ScRhCuAl [F-43m], (110) surface, 6.5 Å film
functional: HISS
N(E) within ~0.2 eV of E_F: 0.460 states/eV per atom

monoclinic Ti3NiGe2Si2 [Pm, monoclinic], molybdenum substituting for titanium (6-fold site), sublattice concentration 1/12
functional: GGA-PBEsol
N(E) within ~0.4 eV of E_F: 0.560 states/eV per atom

rhombohedral BiFeO3 [R3c], Mn substituting for Bi, 1 in 6
functional: GGA-PBEsol
total spin moment per cell: 4 Bohr magnetons
maximum local spin moment: 3.532 Bohr magnetons

PbFCl-type NdSF, (001) slab, slab thickness = 20.4 Å
functional: GGA-PBEsol
maximum local spin moment: 3.002 Bohr magnetons

tetragonal Ru2NiB2 [P4/mbm, tetragonal]
functional: GGA-PBEsol
N(E) within ~0.4 eV of E_F: 0.635 states/eV per atom

monoclinic Sc5Pd4Si6 [C2/m, monoclinic], neutral oxygen interstitial, 30 atoms/cell
functional: OFR2
N(E) within ~0.4 eV of E_F: 0.338 states/eV per atom

trigonal ZrRh3Zn2 [P-3m1, trigonal], neutral rhodium antisite on the zinc site (site 3 of 3), 36 atoms/cell
functional: GGA-PBEsol
N(E) within ~0.4 eV of E_F: 0.479 states/eV per atom

La2HfZrPt2 [C2/c]
functional: r²SCAN
N(E) within ~0.4 eV of E_F: 0.815 states/eV per atom

monoclinic Nb3AsS6 [P2_1/m, monoclinic]
functional: GGA-PBEsol
heat of formation: -0.8 eV per atom

hexagonal SbSeCl [P6_3mc, hexagonal], two-dimensional crystal, 3 ML
functional: LDA
cleavage energy: 0.2 J m⁻²

tetragonal V5RhSi2 [P-4m2, tetragonal]
functional: r²SCAN
cell parameter a: 4.643 Å
unit cell dimension c: 4.729 Å

monoclinic In4Se3S [P2/m, monoclinic], two-dimensional crystal, 1 layer thick
functional: r2SCAN+rVV10
electron band mass: 0.21 m0